Calculated properties

When solid Mn(C3HF4)(CO)5 (C3HF4 has SMILES FC(F)=[C-]C(F)F) (molecular crystal, space group P21/c, 4 formula units per primitive cell) is calculated with rev-vdW-DF2, the average Mn-C bond distance is 1.888 Å, the intermolecular d$_{min}$(F···C) is 3.05 Å, the intermolecular d$_{min}$(O···C) is 3.11 Å, the intermolecular d$_{min}$(O···H) is 2.58 Å and the intermolecular d$_{min}$(Mn···O) is 4.02 Å.